DFT results

compound; system; method; remark; result
amorphous HfO2 between TiN(001) electrodes with 5.2 more O per nm²; "Hf atom (bonded to 6 O at 1.98 to 2.21 Å; 2.1 Å from the defect's centre; 5.4 Å into the amorphous HfO2 from the electrode's outer plane) at an O vacancy (4.2 Å into the amorphous HfO2 from the electrode's outer plane) in a stack"; r2SCAN ΔSCF; "atoms' shifts narrowly missed their lab check; one small model of the interface; the stack has a lower, rebuilt form; includes a wider rearrangement of the stack; the oxide's binding energies are probably too high"; Hf 4f core-level shift relative to the free HfF4 molecule (solid BE from E_F, molecular BE from E_vac) -8.93 eV
amorphous Al2O3 capped with amorphous HfO2; mean line of the regular Hf atoms inside the amorphous HfO2 in a stack; HSE06 ΔSCF; one small model of the interface; Hf 4f core-electron binding energy shift (ΔCEBE) from gas-phase HfF4 (vacuum-level reference) to the solid (amorphous HfO2 VBM reference) -11.55 eV